Computed values

Q: What does r²SCAN+rVV10 give for a bilayer of MoSSe (S-Mo-Se from the bottom) on MoSSe (Se-Mo-S from the bottom) in AbA AbA stacking (under a vertical pressure of 1 GPa, sites lettered from the bottom, anions in capitals) (remark: not checked against measurements)?
A: The energy (enthalpy) relative to AbA BcB stacking is 109.43 meV per unit cell and the interlayer spacing between the facing atomic planes is 3.545 Å.